{"compound": "AlPSe4", "space_group": "I-4", "method": "PBEsol on HSE06 bands+SOC", "isotropically averaged electron mobility μ_e at 300 K [cm²/Vs]": 57.58, "μ_e in the basal plane at 300 K [cm²/Vs]": 51.96, "electron mobility along the c axis at 300 K [cm²/Vs]": 68.82, "μ_p at 300 K (isotropic average) [cm²/Vs]": 18.96, "hole drift mobility μ_p (⊥ c, T = 300 K) [cm²/Vs]": 18.19, "hole drift mobility μ_p (∥ c, T = 300 K) [cm²/Vs]": 20.51}
{"compound": "AlB3N4", "space_group": "P-43m", "system": "-1% uniaxial deformation along [110]", "method": "PBEsol on HSE06 bands+SOC", "isotropically averaged electron mobility μ_e at 300 K [cm²/Vs]": 829.5, "electron mobility parallel to the applied stress at 300 K [cm²/Vs]": 693.8, "average μ_e perpendicular to the stress direction at T = 300 K [cm²/Vs]": 897.4, "μ_p at 300 K (isotropic average) [cm²/Vs]": 215.3, "hole mobility along the stress direction at 300 K [cm²/Vs]": 392.4, "average hole mobility perpendicular to the stress at 300 K [cm²/Vs]": 126.8}
{"compound": "GaBNP", "space_group": "Pmc2_1", "system": "-3.6% uniaxial deformation along [100]", "method": "PBEsol on HSE06 bands+SOC", "isotropically averaged electron mobility μ_e at 300 K [cm²/Vs]": 364.0, "electron mobility parallel to the applied stress at 300 K [cm²/Vs]": 255.2, "average μ_e perpendicular to the stress direction at T = 300 K [cm²/Vs]": 418.4, "μ_p at 300 K (isotropic average) [cm²/Vs]": 190.8, "hole mobility along the stress direction at 300 K [cm²/Vs]": 449.3, "average hole mobility perpendicular to the stress at 300 K [cm²/Vs]": 61.58}
{"compound": "BaSrTe2", "space_group": "R3m", "method": "PBEsol on HSE06 bands+SOC", "isotropically averaged electron mobility μ_e at 300 K [cm²/Vs]": 35.90, "μ_e in the basal plane at 300 K [cm²/Vs]": 38.21, "electron mobility along the c axis at 300 K [cm²/Vs]": 31.30, "μ_p at 300 K (isotropic average) [cm²/Vs]": 39.74, "hole drift mobility μ_p (⊥ c, T = 300 K) [cm²/Vs]": 25.15, "hole drift mobility μ_p (∥ c, T = 300 K) [cm²/Vs]": 68.94}
{"compound": "tungstenite (tungsten disulfide)", "space_group": "P6_3/mmc", "method": "PBEsol on HSE06 bands+SOC", "isotropically averaged electron mobility μ_e at 300 K [cm²/Vs]": 212.5, "μ_e in the basal plane at 300 K [cm²/Vs]": 212.8, "electron mobility along the c axis at 300 K [cm²/Vs]": 211.9, "average electron mobility in the strained plane at 300 K [cm²/Vs]": 212.8, "μ_e,⊥(300 K) along the strain-plane normal [cm²/Vs]": 211.9, "μ_p at 300 K (isotropic average) [cm²/Vs]": 874.2}
{"compound": "GeSi7", "space_group": "I-42m", "system": "+1% isotropic strain within the (001) plane", "method": "PBEsol on HSE06 bands+SOC", "remark": "doubtful", "isotropically averaged electron mobility μ_e at 300 K [cm²/Vs]": 2035, "average electron mobility in the strained plane at 300 K [cm²/Vs]": 2824, "μ_e,⊥(300 K) along the strain-plane normal [cm²/Vs]": 456.5, "μ_p at 300 K (isotropic average) [cm²/Vs]": 2445, "average hole mobility in the strained plane at 300 K [cm²/Vs]": 2324, "μ_h,⊥ (⊥ to strained plane, T = 300 K) [cm²/Vs]": 2687}
{"compound": "ZnCdMgO3", "space_group": "P3m1", "system": "-1.5% uniaxial deformation along [1-100]", "method": "PBEsol on HSE06 bands+SOC", "isotropically averaged electron mobility μ_e at 300 K [cm²/Vs]": 194.7, "electron mobility parallel to the applied stress at 300 K [cm²/Vs]": 170.6, "average μ_e perpendicular to the stress direction at T = 300 K [cm²/Vs]": 206.7}
{"compound": "B4PAsSb2", "space_group": "I-42m", "system": "+3% isotropic strain within the (001) plane", "method": "PBEsol on HSE06 bands+SOC", "remark": "doubtful", "isotropically averaged electron mobility μ_e at 300 K [cm²/Vs]": 1306, "average electron mobility in the strained plane at 300 K [cm²/Vs]": 1835, "μ_e,⊥(300 K) along the strain-plane normal [cm²/Vs]": 247.4, "μ_p at 300 K (isotropic average) [cm²/Vs]": 2728, "average hole mobility in the strained plane at 300 K [cm²/Vs]": 2568, "μ_h,⊥ (⊥ to strained plane, T = 300 K) [cm²/Vs]": 3048}
{"compound": "Al2PBi", "space_group": "I-42d", "system": "-3% uniaxial strain along [001]", "method": "PBEsol on HSE06 bands+SOC", "remark": "doubtful", "isotropically averaged electron mobility μ_e at 300 K [cm²/Vs]": 526.0, "electron mobility parallel to the applied stress at 300 K [cm²/Vs]": 172.3, "average μ_e perpendicular to the stress direction at T = 300 K [cm²/Vs]": 702.9, "μ_p at 300 K (isotropic average) [cm²/Vs]": 628.2, "average hole mobility perpendicular to the stress at 300 K [cm²/Vs]": 430.8}
{"compound": "orthorhombic tin monosulfide", "space_group": "Pnma", "system": "-0.75% isotropic strain within the (001) plane", "measured": "SnS (Pnma): electron mobility 92 cm²/(V s) (single crystal, 1.7e+18 carriers per cm³, 298 K, n-type, S-deficient SnS1-x (Sn:S about 1:0.96)); unstrained SnS (orthorhombic, distorted NaCl, Pnma): hole mobility 90 cm²/(V s) (300 K)", "method": "PBEsol on HSE06 bands+SOC", "isotropically averaged electron mobility μ_e at 300 K [cm²/Vs]": 198.5, "average electron mobility in the strained plane at 300 K [cm²/Vs]": 194.8, "μ_e,⊥(300 K) along the strain-plane normal [cm²/Vs]": 206.0, "average hole mobility in the strained plane at 300 K [cm²/Vs]": 25.45}
{"compound": "MgCaSe2", "space_group": "R-3m", "method": "PBEsol on HSE06 bands+SOC", "isotropically averaged electron mobility μ_e at 300 K [cm²/Vs]": 66.67, "μ_e in the basal plane at 300 K [cm²/Vs]": 65.66, "electron mobility along the c axis at 300 K [cm²/Vs]": 68.71, "μ_p at 300 K (isotropic average) [cm²/Vs]": 38.74, "hole drift mobility μ_p (⊥ c, T = 300 K) [cm²/Vs]": 27.57, "hole drift mobility μ_p (∥ c, T = 300 K) [cm²/Vs]": 61.06}
{"compound": "B3 zinc oxide", "system": "-1.6% isotropic strain within the (110) plane", "measured": "unstrained ZnO (adamantine, P63mc): electron mobility 200 cm²/(V s) (300 K, Hall mobility)", "method": "PBEsol on HSE06 bands+SOC", "isotropically averaged electron mobility μ_e at 300 K [cm²/Vs]": 388.0, "average electron mobility in the strained plane at 300 K [cm²/Vs]": 378.0, "μ_e,⊥(300 K) along the strain-plane normal [cm²/Vs]": 408.0}
{"compound": "B2PAs", "space_group": "I-42d", "system": "+1.6% isotropic strain within the (100) plane", "method": "PBEsol on HSE06 bands+SOC", "isotropically averaged electron mobility μ_e at 300 K [cm²/Vs]": 2047, "average electron mobility in the strained plane at 300 K [cm²/Vs]": 2846, "μ_e,⊥(300 K) along the strain-plane normal [cm²/Vs]": 448.7, "μ_p at 300 K (isotropic average) [cm²/Vs]": 4558, "average hole mobility in the strained plane at 300 K [cm²/Vs]": 4944, "μ_h,⊥ (⊥ to strained plane, T = 300 K) [cm²/Vs]": 3784}
{"compound": "MgO", "space_group": "Fm-3m", "system": "+1.2% biaxial strain in the (110) plane", "measured": "unstrained MgO (rocksalt, Fm-3m): electron mobility 10 cm²/(V s) (300 K, Hall mobility)", "method": "PBEsol on HSE06 bands+SOC", "isotropically averaged electron mobility μ_e at 300 K [cm²/Vs]": 296.6, "average electron mobility in the strained plane at 300 K [cm²/Vs]": 297.0, "μ_e,⊥(300 K) along the strain-plane normal [cm²/Vs]": 295.8}
{"compound": "AlBAs2", "space_group": "P-4m2", "system": "-1.6% uniaxial deformation along [001]", "method": "PBEsol on HSE06 bands+SOC", "isotropically averaged electron mobility μ_e at 300 K [cm²/Vs]": 374.2, "electron mobility parallel to the applied stress at 300 K [cm²/Vs]": 136.3, "average μ_e perpendicular to the stress direction at T = 300 K [cm²/Vs]": 493.2, "μ_p at 300 K (isotropic average) [cm²/Vs]": 875.3, "average hole mobility perpendicular to the stress at 300 K [cm²/Vs]": 922.8}
{"compound": "wurtzite beryllium sulfide", "system": "-1.5% isotropic strain within the (11-20) plane", "method": "PBEsol on HSE06 bands+SOC", "remark": "doubtful", "isotropically averaged electron mobility μ_e at 300 K [cm²/Vs]": 638.4, "average electron mobility in the strained plane at 300 K [cm²/Vs]": 703.4, "μ_e,⊥(300 K) along the strain-plane normal [cm²/Vs]": 508.2}
{"compound": "Ga2TeS", "space_group": "R3m", "method": "PBEsol on HSE06 bands+SOC", "isotropically averaged electron mobility μ_e at 300 K [cm²/Vs]": 512.5, "μ_e in the basal plane at 300 K [cm²/Vs]": 454.7, "electron mobility along the c axis at 300 K [cm²/Vs]": 628.2, "μ_p at 300 K (isotropic average) [cm²/Vs]": 135.6, "hole drift mobility μ_p (⊥ c, T = 300 K) [cm²/Vs]": 201.3, "hole drift mobility μ_p (∥ c, T = 300 K) [cm²/Vs]": 4.306}
{"compound": "B2NP", "space_group": "Pmc2_1", "system": "-2.4% isotropic strain within the (100) plane", "method": "PBEsol on HSE06 bands+SOC", "remark": "doubtful", "isotropically averaged electron mobility μ_e at 300 K [cm²/Vs]": 721.9, "average electron mobility in the strained plane at 300 K [cm²/Vs]": 312.3, "μ_e,⊥(300 K) along the strain-plane normal [cm²/Vs]": 1541, "μ_p at 300 K (isotropic average) [cm²/Vs]": 927.7, "average hole mobility in the strained plane at 300 K [cm²/Vs]": 467.2, "μ_h,⊥ (⊥ to strained plane, T = 300 K) [cm²/Vs]": 1849}
{"compound": "GeS2", "space_group": "I-42d", "system": "-1.2% uniaxial strain along [110]", "method": "PBEsol on HSE06 bands+SOC", "isotropically averaged electron mobility μ_e at 300 K [cm²/Vs]": 17.48, "electron mobility parallel to the applied stress at 300 K [cm²/Vs]": 14.57, "average μ_e perpendicular to the stress direction at T = 300 K [cm²/Vs]": 18.93, "μ_p at 300 K (isotropic average) [cm²/Vs]": 28.83, "hole mobility along the stress direction at 300 K [cm²/Vs]": 24.92, "average hole mobility perpendicular to the stress at 300 K [cm²/Vs]": 30.78}
{"compound": "CdSiN2", "space_group": "I-42d", "system": "-2.25% isotropic strain within the (001) plane", "method": "PBEsol on HSE06 bands+SOC", "isotropically averaged electron mobility μ_e at 300 K [cm²/Vs]": 258.9, "average electron mobility in the strained plane at 300 K [cm²/Vs]": 279.1, "μ_e,⊥(300 K) along the strain-plane normal [cm²/Vs]": 218.5, "μ_p at 300 K (isotropic average) [cm²/Vs]": 42.58, "average hole mobility in the strained plane at 300 K [cm²/Vs]": 46.44, "μ_h,⊥ (⊥ to strained plane, T = 300 K) [cm²/Vs]": 34.87}
{"compound": "Si4C3Ge", "space_group": "I-42m", "method": "PBEsol on HSE06 bands+SOC", "isotropically averaged electron mobility μ_e at 300 K [cm²/Vs]": 2494, "μ_e in the basal plane at 300 K [cm²/Vs]": 2776, "electron mobility along the c axis at 300 K [cm²/Vs]": 1930, "μ_p at 300 K (isotropic average) [cm²/Vs]": 200.3, "hole drift mobility μ_p (⊥ c, T = 300 K) [cm²/Vs]": 225.8, "hole drift mobility μ_p (∥ c, T = 300 K) [cm²/Vs]": 149.2}
{"compound": "WSSe", "space_group": "P-3m1", "system": "-0.8% isotropic strain within the (0001) plane", "method": "PBEsol on HSE06 bands+SOC", "isotropically averaged electron mobility μ_e at 300 K [cm²/Vs]": 230.3, "average electron mobility in the strained plane at 300 K [cm²/Vs]": 226.5, "μ_e,⊥(300 K) along the strain-plane normal [cm²/Vs]": 238.0, "μ_p at 300 K (isotropic average) [cm²/Vs]": 279.6, "average hole mobility in the strained plane at 300 K [cm²/Vs]": 337.3}
{"compound": "1T-hafnium disulfide", "system": "P = 3 GPa", "method": "PBEsol on HSE06 bands+SOC", "isotropically averaged electron mobility μ_e at 300 K [cm²/Vs]": 37.68, "μ_e in the basal plane at 300 K [cm²/Vs]": 47.91, "μ_p at 300 K (isotropic average) [cm²/Vs]": 46.87, "hole drift mobility μ_p (⊥ c, T = 300 K) [cm²/Vs]": 21.87, "hole drift mobility μ_p (∥ c, T = 300 K) [cm²/Vs]": 96.88}
{"compound": "CdMgO2", "space_group": "R-3m", "method": "PBEsol on HSE06 bands+SOC", "isotropically averaged electron mobility μ_e at 300 K [cm²/Vs]": 295.8, "μ_e in the basal plane at 300 K [cm²/Vs]": 274.5, "electron mobility along the c axis at 300 K [cm²/Vs]": 338.4}